Calculations on a neutral vacancy on the Li sublattice (13-fold site) in Li15Si4 in I-43d, #220 (supercell size: 38 atoms, chemical potential limit: Li-rich) with PBE yield a ΔE_f of 1.32 eV.
Calculations on a neutral Se vacancy (site 1 of 3) in a sheet of Sn2PtS3Se3 (27-atom cell, from the pure elements) with PBE yield a ΔE_f of 1.57 eV.
Calculations on a neutral Na vacancy in NaAlSi in P4/nmm (24-atom cell, from the pure elements) with PBEsol yield a ΔE_f of 1.09 eV.
With PBE, we obtain for a neutral N interstitial defect in hcp Al (in-plane strain: -2.4% biaxial, plane: (0001), cell size: 36 atoms, μ_i = μ_i(pure element)) a ΔE_f of -0.72 eV.
With r2SCAN, we obtain for a neutral vacancy on the Ni sublattice in wolframite NiWO4 (supercell size: 24 atoms, reference: pure elements) (remark: not the ground state) a ΔE_f of 4.82 eV.
With PBEsol, we obtain for a neutral vacancy on the Se sublattice in a sheet of HfSe2 (supercell size: 36 atoms, chemical potential limit: Hf-rich) (remark: doubtful) a ΔE_f of 0.97 eV.
Calculations on a neutral vacancy on the O sublattice (next to 2 Ir and 1 Rh) in RhIrO4 in Cmmm, #65 (supercell size: 24 atoms, reference: pure elements) with PBE (remark: doubtful: it includes the strain energy of another functional's geometry) yield a ΔE_f of 3.02 eV.
Calculations on a neutral vacancy on the Se sublattice (site 1 of 6) in a sheet of BiSb3Se6 (supercell size: 20 atoms, reference: pure elements) with PET-OMat-S (machine-learned potential) yield a ΔE_f of 1.50 eV.